First-principles data

We ran DFT (PBEsol) on perovskite-type YRh3B (Pm-3m) and found that its density of states within about 0.2 eV of the Fermi level is 0.693 states/eV per atom.